With PBEsol, we obtain for a neutral vacant Ge site (Vac_Ge) (site 4 of 8) in Ge8SSe6Te [P1] (pure-element reservoirs, 32-atom supercell) (remark: doubtful) a formation energy of 0.57 eV.
With r2SCAN, we obtain for a Pb atom occupying an In lattice site (Pb_In) in intermetallic HfPd2In [P4/mmm] (1 in every 8, with +1.6% equibiaxial strain parallel to (001) in the ordered crystal's frame) (remark: doubtful: it includes the strain energy of another functional's geometry) a substitution energy of 0.48 eV.
Calculations on a free-standing 2D crystal of InAt3 [C2/m] (1 ML) with MS-B86bl (remark: doubtful: it includes the strain energy of another functional's geometry) yield a formation energy of -0.67 eV per atom.
Calculations on a neutral vacant Cu site (Vac_Cu) (next to 4 Cu and 4 Pt) in intermetallic Ba2Pt5Cu5 [Pmmm] (24-atom simulation cell) with r2SCAN yield a mean outward shift of the defect site's first shell of neighbours of 0.017 Å and a largest shift of a host atom of 0.065 Å.
With HSE12s, we obtain for a sheet of AsSe2 [C2/m] (5 layers) an ionization energy of 5.40 eV.
With HSE06, we obtain for intermetallic BaSrIrGa (11-20) [R3m] (4.3 Å slab) (remark: doubtful: it includes the strain energy of another functional's geometry) a surface energy of 0.48 J/m².
Calculations on a film, in (10-11) orientation, of Na2Li2PbSb2 (sodium lithium lead antimonide) (film thickness ~8 Å, plane indexed on the ordered lattice) with r2SCAN yield a calculated smallest direct gap of 0.692 eV.
With r2SCAN, we obtain for a Cd atom occupying an Al lattice site (Cd_Al) (4-fold site) in intermetallic SrAg2Al2 [Cmme] (1/12 substitution) a lattice constant a of 6.319 Å, a lattice constant b of 6.447 Å, a lattice constant c of 10.91 Å, a mean distance from the doped site to its 4 nearest neighbours of 2.788 Å and a change in volume per atom of 1.117 %.